Computed values

compound & space group & method & remark & Zr3GeO8–Sn3GeO8 mixing energy (I-42m endmembers as reference) [meV/atom] \\
\hline
SnZr2GeO8 & I-42m & DFT-PBE & doubtful: the cell and its end members may not have kept one structure & 19.43 \\
Sn2ZrGeO8 & I-4 & MACE-MPA-0 (machine-learned potential) & doubtful: the cell and its end members may not have kept one structure & 13.08 \\